Simulation summary

Calculations on an O atom (neighbours Ga at 1.89 Å (which has 4 O), In at 2.05 Å (5 O), In at 2.09 Å (6 O); 3.39 Å from the defect) at interstitial H (charge -1; as H on metal; nearest metals Ga at 1.6 Å, Zn at 2.4 Å, Zn at 2.4 Å, Zn at 2.8 Å and In at 3.0 Å) in low-density non-crystalline InGaZnO₄ (mass density 5.24 g/cm³) with LAK ΔSCF on r2SCAN geometries (remark: not checked against measurements; a learned potential made the glass; usually not the lowest form at this charge; without the cell's charged background, about 0.2 eV higher per unit of positive charge) yield a core-level O 1s binding-energy shift (relative to its element's mean in the defect-free film) of -0.51 eV.